Calculated properties

| Formula | Symmetry | Functional | Calculated band-gap energy [eV] |
|---|---|---|---|
| ordered Hf₀.₅Zr₀.₅Se₀.₅S₂.₅ | Pm | HSE06+D3 | 1.69 |